Compound, Symmetry, experimental value, Theory, Compression modulus [GPa]
AlInN2, Cmmm, -, r2SCAN meta-GGA, 162
zinc-blende CdS, F-43m, CdS (P63mc): bulk modulus 61.5 GPa, PBEsol+D3(BJ), 67
HfVTa2Ge2, I4mm, -, DFT (PBEsol), 168
Au8Ag, I4/mmm, -, DFT (PBEsol), 169
ordered Ba0.5Sr0.5Se0.75Te0.25, I4/mmm, -, vdW-DF-C09, 43
ordered LaYAl0.5Ga1.5, P-4m2, -, PET-OMAD-S (machine-learned potential), 61
Ti2Mn3Si, P63/mmc, -, DFT (PBEsol), 226
GaAl3PSb3, Amm2, -, DFT (PBEsol), 59
Cu2SiTe3, Cm, -, PET-MAD-S 1.6 (machine-learned potential), 56
Ti5GaSb2, I4/mcm, -, DFT (PBEsol), 131
Ba6SnGeO2, Fm-3m, -, AM05, 41
NbCrMo4, P2/m, -, PET-OMat-S (machine-learned potential), 230